Computed values

compound	space group	case	expt.	functional	remark	result
hexagonal DyZn5	P6/mmm, No. 191	-	-	DFT-r2SCAN	-	ratio of the second-greatest to the greatest of the three principal plasma energies 0.87; share of sunlight that a flat surface absorbs 41 %; transmittance of daylight through a film 200 nm thick 0.00 %; plasmonic quality −ε1/ε2 at 555 nm 0.00; reflectance at 555 nm 54 %; contrast of the reflectance between polarisations at 555 nm 7 points
tetragonal Sr2BeSi2O7	P-421m, No. 113	-	-	DFT-r2SCAN	-	lattice thermal conductivity along a at 300 K by the Boltzmann equation in r2SCAN 5.00 W/(m K); lattice thermal conductivity along b at 300 K by the Boltzmann equation in r2SCAN 5.00 W/(m K); lattice thermal conductivity along c at 300 K by the Boltzmann equation in r2SCAN 4.11 W/(m K); free path beyond which half of the heat is carried at 300 K by the Boltzmann equation in r2SCAN 43.8 nm; mean lattice thermal conductivity with one isotope of each element at 300 K by the Boltzmann equation in r2SCAN 4.76 W/(m K); share of the heat-carrying phonons' scattering that is by four-phonon collisions at 300 K by the Boltzmann equation in r2SCAN 7.0 %
monoclinic YCu2Te3	C2/m, No. 12	-	-	DFT-HSE06	-	computed band gap 0.00 eV
NdCo2Ge2	I4/mmm	-	-	r2SCAN+rVV10, for the best-conducting or the mean polarisation	above a zero of ε1 at 1.64 eV that is too damped to count	energy of the lowest plasmon for the best-conducting or the mean polarisation 16.29 eV
hexagonal TbMn6Ge6	P6/mmm, No. 191	(0001) facet	-	DFT-r2SCAN	-	surface energy 1.60 J/m2
rhombohedral LiBa5Nb4O15	R-3m, No. 166	-	-	r2SCAN, from the optical spectrum	-	plasma energy of the free electrons 1.46 eV
cubic K2NaMoF6	Fm-3m, No. 225	-	density = 3.2 g/cm³ (elpasolite, powder)	r2SCAN+U	-	density 3.37 g/cm³; energy above competing phases 8 meV/atom
Cu2MgGeSe4	Pmn21	-	-	DFT-r2SCAN	-	energy of formation -0.58 eV/atom
trigonal HfS2	P-3m1, No. 164	carriers: holes	-	full matrix elements in PBEsol, on HSE06's bands	-	hole mobility from full matrix elements 29 cm²/(V s)
triclinic ZnFeSn2O6	P1, No. 1	-	-	Boltzmann equation in r2SCAN+U	without scattering by spins	ratio of the best direction's lattice thermal conductivity to the worst's at 300 K by the Boltzmann equation in r2SCAN+U 1.34; lattice thermal conductivity in its worst direction at 300 K by the Boltzmann equation in r2SCAN+U 5.57 W/(m K); mean lattice thermal conductivity in r2SCAN+U at 300 K 6.60 W/(m K)
Ba2VBr6	P21/c	-	-	r2SCAN+rVV10	-	volume 31.4 Å³/atom
monoclinic Ge2WO5	P21/c, No. 14	-	-	DFT-r2SCAN	-	net moment 0.00 μB/atom